{"formula": "RbInH4", "sg": "I-4m2", "xc": "PBEsol", "remark": "doubtful", "average nearest-neighbor distance ⟨dNN⟩ [Å]": 1.961, "lattice constant a [Å]": 7.063, "avg. NN distance at the In site (4 neighbors) [Å]": 1.768}
{"formula": "CuScTe2", "sg": "P3m1, #156", "case": "+2% axial strain along [11-20] at fixed cross-section", "xc": "PBE", "average nearest-neighbor distance ⟨dNN⟩ [Å]": 2.685, "shortest Sc nearest-neighbour distance [Å]": 2.917, "maximum first-shell Sc–neighbour separation r_max [Å]": 3.053}
{"formula": "ZrTi2C3", "sg": "I4/mmm, #139", "case": "at the lattice parameters of Ti2VC3", "xc": "PBEsol", "average nearest-neighbor distance ⟨dNN⟩ [Å]": 2.050, "avg. NN distance at the Zr site (6 neighbors) [Å]": 2.138}
{"formula": "AlScBN3", "sg": "P3m1, #156", "case": "at the lattice parameters of GaAlBN3", "xc": "PBE", "average nearest-neighbor distance ⟨dNN⟩ [Å]": 1.735, "avg. NN distance at the Sc site (4 neighbors) [Å]": 1.974}